Computed values

At the r²SCAN level, an O atom (neighbours In at 2.14 Å (which has 5 O), In at 2.20 Å (6 O), In at 2.26 Å (6 O), In at 2.27 Å (5 O); 3.6 Å from the defect) at an O vacancy (charge +2; the missing O was bonded to 3 In; nearest metals In at 2.3 Å, In at 2.4 Å, In at 2.8 Å, In at 3.6 Å and In at 3.6 Å) in amorphous phase of In-Ga-Zn-O with 4:1:1 cation stoichiometry (remark: not checked against measurements; a learned potential made the glass; includes a lasting rearrangement of the glass; without the cell's charged background, about 0.2 eV higher per unit of positive charge; with the core hole its sign may differ) shows an O 1s XPS binding energy shift (initial-state approximation) referenced to the mean of all O sites in the defect-free film of 0.36 eV and a defect-induced initial-state shift in the O 1s binding energy of the same atom of 0.61 eV.
According to r²SCAN, an O atom (bonded to 1 Ga and 2 Zn; 3.67 Å from the defect) at interstitial H (charge -1; as H on metal; nearest metals Zn at 1.7 Å, Ga at 1.8 Å, Zn at 2.2 Å, Zn at 3.0 Å and Zn at 3.1 Å) in amorphous Ga-Zn-O with Ga:Zn = 1:5 (remark: not checked against measurements; a learned potential made the glass; usually not the lowest form at this charge; without the cell's charged background, about 0.2 eV higher per unit of positive charge; with the core hole its sign may differ) has an O 1s XPS binding energy shift (initial-state approximation) referenced to the mean of all O sites in the defect-free film of -0.73 eV and a defect-induced initial-state shift in the O 1s binding energy of the same atom of -0.23 eV.
At the r²SCAN level, an O atom (bonded to 3 In and 1 Ga; to 2 In and 1 Ga without the defect; 3.78 Å from the defect) at interstitial H (charge -1; as a hydroxyl; nearest metals Ga at 2.4 Å, In at 2.5 Å, In at 2.6 Å, Ga at 2.6 Å and Ga at 2.8 Å) in amorphous In-Ga-O with In:Ga = 1:1 (remark: not checked against measurements; a learned potential made the glass; it may ionize in a larger cell; metals trap two of the electrons, and in HSE06 such forms are almost never as stable as charge +1; includes a lasting rearrangement of the glass; without the cell's charged background, about 0.2 eV higher per unit of positive charge; with the core hole its sign may differ) shows an O 1s XPS binding energy shift (initial-state approximation) referenced to the mean of all O sites in the defect-free film of -0.05 eV and a defect-induced initial-state shift in the O 1s binding energy of the same atom of 0.07 eV.
According to r²SCAN, an O atom (bonded to 4 Zn; 3.22 Å from the defect) at an O vacancy (charge +2; the missing O was bonded to 4 Zn; nearest metals Zn at 2.0 Å, Zn at 2.1 Å, Zn at 2.3 Å, Zn at 2.5 Å and Zn at 3.3 Å) in amorphous In-Zn-O with In:Zn = 1:5 (remark: not checked against measurements; a learned potential made the glass; includes a lasting rearrangement of the glass; without the cell's charged background, about 0.2 eV higher per unit of positive charge; with the core hole its sign may differ) has an O 1s XPS binding energy shift (initial-state approximation) referenced to the mean of all O sites in the defect-free film of 0.62 eV and a defect-induced initial-state shift in the O 1s binding energy of the same atom of 0.31 eV.
According to r²SCAN, an O atom (bonded to 3 In and 1 Zn; 3.45 Å from the defect) at an O vacancy (charge +2; the missing O was bonded to 3 In; nearest metals In at 2.4 Å, In at 2.5 Å, In at 3.0 Å, Zn at 3.1 Å and In at 3.2 Å) in amorphous phase of In-Ga-Zn-O with 3:1:1 cation stoichiometry (remark: not checked against measurements; a learned potential made the glass; without the cell's charged background, about 0.2 eV higher per unit of positive charge; with the core hole its sign may differ) has an O 1s XPS binding energy shift (initial-state approximation) referenced to the mean of all O sites in the defect-free film of -0.08 eV and a defect-induced initial-state shift in the O 1s binding energy of the same atom of 0.13 eV.
At the r²SCAN level, an O atom (bonded to 2 In and 1 Zn; 3.92 Å from the defect) at an O vacancy (charge +2; the missing O was bonded to 3 In and 1 Zn; nearest metals In at 2.2 Å, Zn at 2.2 Å, In at 2.5 Å, In at 2.5 Å and Zn at 3.2 Å) in amorphous In-Zn-O with In:Zn = 1:2 (remark: not checked against measurements; a learned potential made the glass; includes a lasting rearrangement of the glass; without the cell's charged background, about 0.2 eV higher per unit of positive charge; with the core hole its sign may differ) shows an O 1s XPS binding energy shift (initial-state approximation) referenced to the mean of all O sites in the defect-free film of -0.89 eV and a defect-induced initial-state shift in the O 1s binding energy of the same atom of 0.17 eV.
At the r²SCAN level, an O atom (bonded to 1 In and 3 Zn; 3.34 Å from the defect) at interstitial H (charge -1; as a hydroxyl; nearest metals Zn at 2.5 Å, In at 2.5 Å, Zn at 2.6 Å, In at 2.7 Å and Zn at 2.7 Å) in amorphous In-Zn-O with In:Zn = 1:3 (remark: not checked against measurements; a learned potential made the glass; it may ionize in a larger cell; metals trap two of the electrons, and in HSE06 such forms are almost never as stable as charge +1; without the cell's charged background, about 0.2 eV higher per unit of positive charge; with the core hole its sign may differ) shows an O 1s XPS binding energy shift (initial-state approximation) referenced to the mean of all O sites in the defect-free film of -0.53 eV and a defect-induced initial-state shift in the O 1s binding energy of the same atom of -0.42 eV.
At the r²SCAN level, an O atom (bonded to 2 Ga and 1 Zn; 3.45 Å from the defect) at interstitial H (charge +1; as a hydroxyl; nearest metals Ga at 2.4 Å, Ga at 2.4 Å, Ga at 2.5 Å, Ga at 2.9 Å and Zn at 3.1 Å) in amorphous Ga-Zn oxide (Ga:Zn = 5:1) (remark: not checked against measurements; a learned potential made the glass; without the cell's charged background, about 0.2 eV higher per unit of positive charge; with the core hole its sign may differ) shows an O 1s XPS binding energy shift (initial-state approximation) referenced to the mean of all O sites in the defect-free film of -0.13 eV and a defect-induced initial-state shift in the O 1s binding energy of the same atom of 0.49 eV.
At the r²SCAN level, an O atom (bonded to 2 In and 1 Zn; 2.90 Å from the defect) at interstitial H (charge -1; as a hydroxyl; nearest metals Zn at 2.5 Å, Zn at 2.6 Å, In at 2.7 Å, In at 2.7 Å and In at 2.8 Å) in amorphous In-Zn-O with In:Zn = 5:1 (remark: not checked against measurements; a learned potential made the glass; it may ionize in a larger cell; metals trap two of the electrons, and in HSE06 such forms are almost never as stable as charge +1; without the cell's charged background, about 0.2 eV higher per unit of positive charge; with the core hole its sign may differ) shows an O 1s XPS binding energy shift (initial-state approximation) referenced to the mean of all O sites in the defect-free film of -0.58 eV and a defect-induced initial-state shift in the O 1s binding energy of the same atom of 0.08 eV.
According to r²SCAN, an O atom (bonded to 2 Ga and 1 Zn; to 1 Ga and 2 Zn without the defect; 3.64 Å from the defect) at an O vacancy holding one H (charge +1; as H on metal; the missing O was bonded to 1 In, 1 Ga and 1 Zn; nearest metals Zn at 1.9 Å, In at 2.2 Å, In at 3.0 Å, Zn at 3.1 Å and Zn at 3.1 Å) in amorphous phase of In-Ga-Zn-O with 2:1:3 cation stoichiometry (remark: not checked against measurements; a learned potential made the glass; includes a lasting rearrangement of the glass; without the cell's charged background, about 0.2 eV higher per unit of positive charge; with the core hole its sign may differ) has an O 1s XPS binding energy shift (initial-state approximation) referenced to the mean of all O sites in the defect-free film of 0.42 eV and a defect-induced initial-state shift in the O 1s binding energy of the same atom of 0.64 eV.
According to r²SCAN, an O atom (bonded to 1 In and 2 Ga; 2.60 Å from the defect) at interstitial H (charge +1; as a hydroxyl; nearest metals Ga at 2.2 Å, Ga at 2.5 Å, In at 2.7 Å, In at 2.8 Å and Ga at 2.8 Å) in amorphous In-Ga-O with In:Ga = 2:1 (remark: not checked against measurements; a learned potential made the glass; without the cell's charged background, about 0.2 eV higher per unit of positive charge; with the core hole its sign may differ) has an O 1s XPS binding energy shift (initial-state approximation) referenced to the mean of all O sites in the defect-free film of -0.50 eV and a defect-induced initial-state shift in the O 1s binding energy of the same atom of 0.15 eV.
According to r²SCAN, an O atom (bonded to 2 Ga and 1 Zn; 2.96 Å from the defect) at an O vacancy (charge 0; the missing O was bonded to 2 Ga and 1 Zn; nearest metals Ga at 1.5 Å, Ga at 1.6 Å, Zn at 2.2 Å, Zn at 3.6 Å and Zn at 3.6 Å) in amorphous phase of In-Ga-Zn-O with 1:4:1 cation stoichiometry (remark: not checked against measurements; a learned potential made the glass; with the core hole its sign may differ) has an O 1s XPS binding energy shift (initial-state approximation) referenced to the mean of all O sites in the defect-free film of -0.04 eV and a defect-induced initial-state shift in the O 1s binding energy of the same atom of -0.12 eV.
According to r²SCAN, an O atom (bonded to 2 Ga and 1 Zn; 3.69 Å from the defect) at an O vacancy (charge +2; the missing O was bonded to 2 Ga and 1 Zn; nearest metals Ga at 2.0 Å, Zn at 2.1 Å, Zn at 2.7 Å, Ga at 3.2 Å and Ga at 3.2 Å) in amorphous phase of In-Ga-Zn-O with 2:3:1 cation stoichiometry (remark: not checked against measurements; a learned potential made the glass; includes a lasting rearrangement of the glass; without the cell's charged background, about 0.2 eV higher per unit of positive charge; with the core hole its sign may differ) has an O 1s XPS binding energy shift (initial-state approximation) referenced to the mean of all O sites in the defect-free film of 0.18 eV and a defect-induced initial-state shift in the O 1s binding energy of the same atom of 0.32 eV.
According to r²SCAN, an O atom (bonded to 3 In and 1 Ga; 3.69 Å from the defect) at an O vacancy holding one H (charge -1; as H on metal; the missing O was bonded to 1 In and 2 Ga; nearest metals Ga at 1.7 Å, Ga at 1.8 Å, In at 2.4 Å, Zn at 2.8 Å and Zn at 3.2 Å) in amorphous InGaZnO4 (remark: not checked against measurements; a learned potential made the glass; metals trap two of the electrons, and in HSE06 such forms are almost never as stable as charge +1; without the cell's charged background, about 0.2 eV higher per unit of positive charge; with the core hole its sign may differ) has an O 1s XPS binding energy shift (initial-state approximation) referenced to the mean of all O sites in the defect-free film of -0.06 eV and a defect-induced initial-state shift in the O 1s binding energy of the same atom of 0.31 eV.
At the r²SCAN level, an O atom (bonded to 1 Ga and 3 Zn; 3.98 Å from the defect) at interstitial H (charge +1; as a hydroxyl; nearest metals Zn at 2.4 Å, Ga at 2.4 Å, Zn at 2.6 Å, In at 2.7 Å and Ga at 3.3 Å) in amorphous phase of In-Ga-Zn-O with 1:1:4 cation stoichiometry (remark: not checked against measurements; a learned potential made the glass; includes a lasting rearrangement of the glass; without the cell's charged background, about 0.2 eV higher per unit of positive charge; with the core hole its sign may differ) shows an O 1s XPS binding energy shift (initial-state approximation) referenced to the mean of all O sites in the defect-free film of 0.62 eV and a defect-induced initial-state shift in the O 1s binding energy of the same atom of 0.30 eV.
At the r²SCAN level, an O atom (neighbours Ga at 1.88 Å (which has 4 O), Ga at 2.01 Å (5 O), In at 2.13 Å (5 O), In at 2.48 Å (5 O); 3.34 Å from the defect) at an O vacancy holding one H (charge +1; as H on metal; the missing O was bonded to 1 In, 1 Ga and 2 Zn; nearest metals In at 2.0 Å, Zn at 2.1 Å, Zn at 2.3 Å, Ga at 2.5 Å and In at 3.6 Å) in amorphous phase of In-Ga-Zn-O with 3:2:1 cation stoichiometry (remark: not checked against measurements; a learned potential made the glass; includes a lasting rearrangement of the glass; without the cell's charged background, about 0.2 eV higher per unit of positive charge; with the core hole its sign may differ) shows an O 1s XPS binding energy shift (initial-state approximation) referenced to the mean of all O sites in the defect-free film of 0.99 eV and a defect-induced initial-state shift in the O 1s binding energy of the same atom of -0.37 eV.